Simulation summary

| Compound | Space group | Functional | Total (electronic + ionic) dielectric constant | experiment |
|---|---|---|---|---|
| zirconium triselenide | P21/m | r²SCAN | 11.8 | - |
| yttrium indium oxide | P63cm | r²SCAN | 12.6 | static permittivity 10 (hexagonal, 298 K, impedance analysis) |